{"formula": "orthorhombic Ce₇Y₂Pt₂Pa₂O₂₄", "sg": "Immm, No. 71", "xc": "r2SCAN", "ΔEf [eV per atom]": -3.4}
{"formula": "brownmillerite Ca₂Fe₂O₅", "xc": "r2SCAN", "calculated smallest direct gap [eV]": 1.35}